Pu2O3 (Ia-3): calculated and measured properties

### Density
| source | value | notes |
|---|---|---|
| r²SCAN | 10.7 g/cm³ | calculated |
| r2SCAN+U | 10.53 g/cm³ | calculated |
| measured | 10.2 g/cm³ | bcc |
| measured | 10.5 g/cm³ | cubic, 298 K |
| measured | 10.67 g/cm³ | α, body-centred cubic, X-ray density for Pu atomic weight 244 |